DFT results

r2SCAN on r2SCAN+rVV10 geometries predicts that a T-phase (P42/nmc) Hf0.5Zr0.5O2 (100) film with 8 layers of metal ions and vacuum on both sides (indexed using lattice parameters 3.6, 3.6 and 5.2 Å, Hf planes alternating with Zr planes, 1 additional peroxidic O per 37 Å² on each of the two surfaces) (remark: not checked against measurements; the bare film is only metastable; it may have no barrier to the lower form; only metastable) has a reaction energy per O added to the bare film as a peroxide from O2 (negative if favourable) of 0.098 eV.